Computed values

According to rev-vdW-DF2, F_ad on NiAl(100) (Al termination) (F areal density 1.5 nm⁻², minimum-energy site) has an imaginary vibrational frequency of F in the fixed host (lowest of three modes) of 55 cm⁻¹, a middle of three vibrational eigenfrequencies with only the F atom free to move of 23 cm⁻¹ and a frozen-host frequency of the hardest of the three vibrational modes of the fluorine atom of 559 cm⁻¹.